GGA-PBE run on Ga3Li (Pm-3m), ε_biax = -2.4% in the (111) plane finished: lattice parameter a = 4.048 Å, theoretical density = 5.416 g/cm^3, ⟨dNN⟩ = 2.817 Å, shortest Li–X distance (X in the first shell) = 2.817 Å, maximum first-shell Li–neighbour separation r_max = 2.907 Å, out-of-plane strain normal to (111) = 2.242 %
PBE+rVV10L run on SnSi5 (P3m1) finished: bulk modulus K = 76 GPa
DFT-LDA run on ordered In0.5Ga1.5O3 (Cm) finished: me* = 0.22 m_0
GGA-PBE run on Nb4Fe5Co3 (P63/mmc) finished: volume = 13.0 Å³ per atom
r2SCAN+rVV10 run on HfVS4 (P-3m1) finished: DOS within ~0.4 eV of EF = 0.348 states/eV per atom, spin polarisation in the vicinity of the Fermi level = 84.01 %, maximum local spin moment = 1.273 Bohr magnetons
GGA-PBE run on LiBaGaF6 (P-31c) finished: calculated Eg = 6.16 eV
DFT-LDA run on SnC7 (Cm) finished: formation energy per atom = 0.76 eV/atom
GFN1-xTB (tight binding) run on InGa4AlN6 (Cm) (remark: without LO-TO splitting) finished: maximum zone-center phonon frequency (no LO-TO splitting) = 503 cm-1
PW91 run on MoSe2, 2D sheet, using the MoS2 cell parameters finished: VBM depth below vacuum = 5.13 eV
rSCAN run on L12 FeNi3 (Pm-3m) finished: DOS within ~0.2 eV of EF = 0.591 states/eV per atom, spin polarisation in the vicinity of the Fermi level = -54.48 %, maximum local spin moment = 3.165 Bohr magnetons; vs measured: ordered moment = 2.97 μB (Cu3Au type, for Fe, ordered, neutron diffraction)
GGA-PBEsol run on PtPdZn2 (Pmmm) finished: softest optical mode frequency at q = 0 (negative if unstable) = 95.53 cm-1
DFT-LDA run on ordered Hg0.5Zn0.5S0.75Se0.25 (P3m1) finished: elastic tensor component C44 = 19.54 GPa, Hill-averaged Poisson ratio = 0.357, polycrystalline longitudinal sound velocity = 3.865 km/s, polycrystalline shear wave velocity = 1.824 km/s, Debye temperature from elastic constants = 216.9 K
WC run on MgGeN2 (R3m) finished: volume = 12.3 Å³ per atom
GGA-PBEsol run on Ca3ZnF8 (Cmmm) finished: theoretical density = 3.193 g/cm^3, ⟨dNN⟩ = 2.127 Å, lattice parameter a = 7.116 Å, b = 7.163 Å, lattice constant c = 6.888 Å, mean bond length between the Ca site and its 6 nearest neighbours = 2.249 Å
PW91 run on CdIBr (P4/nmm) finished: calculated Eg = 0.00 eV
GGA-PBEsol run on Ru2CoIrSi8 (R3m) finished: lattice parameter a = 3.800 Å, lattice constant c = 41.16 Å, theoretical density = 6.562 g/cm^3, ⟨dNN⟩ = 2.374 Å, shortest Co–X distance (X in the first shell) = 2.246 Å, maximum first-shell Co–neighbour separation r_max = 2.338 Å
GGA-PBE run on TiS2, sheet (remark: doubtful) finished: average in-plane Young's modulus of the sheet = 72.14 N/m
SevenNet-l3i5 (machine-learned potential) run on SrNb2C2 (P2/m) finished: volume = 17.9 Å³ per atom
GGA-PBE run on cubic perovskite KBiO3 finished: bulk modulus K = 83 GPa
GGA-PBEsol run on ordered Pd2Ge0.5Si0.5 (P-6m2) finished: volume = 14.2 Å³ per atom
GGA-PBEsol run on ordered PbHf0.5Ti0.5O3 (Pmm2), +2% strain applied along the [010] axis finished: lattice parameter a = 4.001 Å, b = 8.094 Å, lattice constant c = 4.143 Å, theoretical density = 9.119 g/cm^3, ⟨dNN⟩ = 2.049 Å, shortest Ti–X distance (X in the first shell) = 1.774 Å
r2SCAN meta-GGA run on ZrSi3O8 (Immm) finished: theoretical density = 4.615 g/cm^3, ⟨dNN⟩ = 1.806 Å, lattice parameter a = 5.721 Å, b = 6.013 Å, lattice constant c = 6.349 Å, mean bond length between the Zr site and its 6 nearest neighbours = 2.031 Å
GGA-PBEsol run on WS2, 2D sheet, under an in-plane biaxial strain of +3% finished: VBM depth below vacuum = 5.63 eV
r2SCAN+rVV10 run on 2H-WTe2 finished: volume = 25.7 Å³ per atom